At the r²SCAN with HSE06 band edges level, the Va_Ta defect in monoclinic TaInSr₂O₆ (C2/m) (remark: further charges may be stable) shows a zero-phonon line for electron capture in charge state -4 of 3.31 eV, a Franck-Condon shift dFC for capture of an electron by a center of charge -4 of 1.06 eV, a ⟨ħω⟩ (e⁻ capture, initial q = -4) of 51 meV, a classical barrier for nonradiative electron capture in the -4 charge state of 1.20 eV, a PL band maximum ħω_max for radiative capture of a CBM electron in charge state -4 of 2.25 eV and a photoluminescence linewidth at 300 K for recombination of a conduction-band electron with the defect in charge state -4 of 0.63 eV. According to DD-RSH-CAM, the Hᵢ defect in orthorhombic SnCa₂O₄ (Pbam) has an ε(-/+) − Ev of 4.76 eV and an Ec − ε(-/+) of 1.19 eV.